Simulation summary

Q: What does rVV10 give for PbZn3Te4 (I-42m) (remark: doubtful: it includes the strain energy of another functional's geometry)?
A: The formation energy is -0.28 eV per atom.

Q: What does WC give for HfTiF6 (Fm-3m) (remark: doubtful: it includes the strain energy of another functional's geometry)?
A: The formation energy is -3.39 eV per atom.